Calculated properties

Q: What does r²SCAN+D3(BJ)-ATM give for the neutral point defect V_{Ba} in BaCuLaS2Se (space group Cmcm) (cell size N_atoms = 36) (remark: doubtful: the moment doesn't fit the electron count, so bands are partly filled on this k-mesh)?
A: The net spin moment of the cell is 1.586 μB and the largest spin moment on one atom is 0.213 μB.